Calculated properties

compound, space group, system, theory, effective mass of electrons [m0]
Al₄Se₄TeS, No. 25, "+3% (100) biaxial strain, out-of-plane dimension fixed", mBJ, 0.31
CO₂, No. 64, -, r2SCAN, 0.70